DFT results

crystal, system, method, remark, result
interstitial H in the HfSiO4/Si(001) interface region, "depth 3.7 Å in Si at interface 1 (top (001) Si face against HfSiO4), bonded to 2 Si in charge state +1 and to 1 Si in charge state -1", HSE06, one site in one model; its depth differs with its charge; this method missed its lab check, transition level above valence band of Si (+1/-1) 0.34 eV; transition level below conduction band of Si (+1/-1) 0.79 eV; transition level above valence band of amorphous HfSiO4 (+1/-1) 3.13 eV; transition level below conduction band of amorphous HfSiO4 (+1/-1) 2.77 eV
interstitial H in the SiO2/Si(110) interface region, "within amorphous SiO2, 3.0 Å off interface 2, attached to 1 O in charge state q = +1, to 1 Si in charge state q = -1", TASK, "one site in one model; a metastable level in HSE06; its rebonding leaves an atom further out short of a bond; the H stays a proton, with its electrons on the stack's own atoms; its depth differs with its charge; the same calculation in HSE06 missed its lab check", transition level above valence band of Si (0/-1) 0.81 eV